First-principles data

We ran DFT (PBEsol) on wurtzite Al$_{0.67}$Sc$_{0.33}$N co-doped with Zn (4.17% of cation sites) and Si (4.17% of cation sites) (stress-free, one quasi-random Al28Sc16Si2Zn2N48 cell, single domain) (remark: not checked against measurements) and found that its e$_{33}$ is 2.64 C/m², its e$_{31}$ is -0.74 C/m², its e$_{15}$ is -0.27 C/m² and its effective piezoelectric stress coefficient e$_{31}$,f of a clamped film is -2.61 C/m².

When a neutral Y atom interacting with a neutral Re atom in vacuum (lowest electronic state found, spin-unrestricted) is calculated with scalar-relativistic r2SCAN, the mean-square total spin ⟨S²⟩ at a distance of 1.4 Å is 0.00, the mean-square total spin ⟨S²⟩ at a distance of 1.5 Å is 0.00, the mean-square total spin ⟨S²⟩ at a distance of 1.6 Å is 0.00, the mean-square total spin ⟨S²⟩ at a distance of 1.8 Å is 2.02, the mean-square total spin ⟨S²⟩ at a distance of 2 Å is 2.24 and the mean-square total spin ⟨S²⟩ at a distance of 2.2 Å is 2.34.

We ran DFT (PBEsol) on Si on the Hf site of an amorphous HfO$_{2}$ film stacked between Pt(111) electrodes (3.2 Å from the electrode's outer plane at interface 1, in the amorphous HfO2, at a site bonded to 6 O, 9.9×10¹³ per cm²) (remark: one site in one model) and found that its number of electrons the electrode gains from the defect, from Bader analysis is -0.03 and its q$_{B}$(Si), the net Bader charge is 3.21 e.

We ran HSE06 ΔSCF on r2SCAN+rVV10 geometries on a surface Zn atom (bonded to 3 O, and to O of the adsorbate; 1.0 Å below the adsorbate-free surface's top heavy atom) beside the adsorbed product of the step O-Mg(C5H5)* + H2O → O-Mg(OH)* + CpH (earlier: MgCp2 binds at O-H and loses Cp as CpH) on amorphous InGaZnO$_{4}$ with a surface OH density of 6.9 nm⁻² (coverage 0.86 per nm²) (remark: its lab check passed, but had no case like this; one small patch, and a learned potential made the glass; the surface is metastable, as it has a lower form; the product may have lower forms) and found that its Zn 2p3/2 binding energy shift relative to the substrate peak is -0.10 eV.

When the gas-phase reaction MoCl4 → MoCl3 + Cl is calculated with a collision-limit estimate on r2SCAN-D4//PBE0-D3(BJ) (remark: not checked against measurements), the upper bound on log10(k∞/s⁻¹) at 200 °C is -22.2, the upper bound on log10(k∞/s⁻¹) at 300 °C is -15.3 and the upper bound on log10(k∞/s⁻¹) at 400 °C is -10.5.

We ran hybrid DFT (HSE06) on a magnesium substitutional on hafnium (Mg$_{\mathrm{Hf}}$) in ordered Hf$_{0.5}$Zr$_{0.5}$O$_{2}$ (space group Cmmm) (remark: the host's gap may be too narrow) and found that its ε(+2/+1) − E$_{v}$ is 0.46 eV, its E$_{c}$ − ε(+2/+1) is 4.86 eV, its ε(+1/-2) − E$_{v}$ is 0.80 eV and its E$_{c}$ − ε(+1/-2) is 4.52 eV.

We ran hybrid DFT (HSE06) on the hydrogen–phosphorus complex (H$_{\mathrm{i}}$–P$_{\mathrm{Si}}$) in 4H-SiC (4H polytype, charge +1, spin 1/2, on the hexagonal site of Si, about C3v symmetry, nucleus: P with 1 H at 1.75 Å and 3 C at 1.77 Å, part of the defect and with the most spin) (remark: this charge is never the stable one; the isotropic part lacks core polarization) and found that its A$_{iso}$(³¹P) is 442 MHz and its dipolar ³¹P hyperfine coupling T (A∥ = A$_{iso}$ + 2T) is 196 MHz.

We ran HSE06 on r2SCAN geometries on an O atom (bonded to 3 In and 1 Ga; 3.02 Å from the defect) at an O vacancy holding one H (charge -1; as H on metal; the missing O was bonded to 3 In; nearest metals In at 1.8 Å, In at 1.9 Å, In at 2.1 Å, Ga at 3.5 Å and In at 3.7 Å) in a-In–Ga–Zn–O with cation ratio In:Ga:Zn = 3:1:1 (remark: such values missed their lab check; a learned potential made the glass; it may ionize in a larger cell; metals trap two of the electrons, and in HSE06 such forms are almost never as stable as charge +1) and found that its ¹⁷O quadrupolar coupling constant C_Q is -2.99 MHz.